[DFT (LDA)] monoclinic SnHgPb2Se4 [P2/m, #10]: B0 = 62 GPa
[DFT (LDA)] V2Sn [I4/mmm]: average volume per atom = 15 Å³/atom
[DFT (r2SCAN)] tetragonal TiNb2Mg [P4/mmm, #123], with the lattice vectors of MgZr2Ti (remark: without LO-TO splitting): highest-frequency Γ mode without LO–TO splitting = 245 cm⁻¹
[SOGGA11] Nb5Hf [C2/m], -1.5% uniaxial strain along [100], other dimensions held: density of states within about 0.2 eV of the Fermi energy = 1.465 states/eV per atom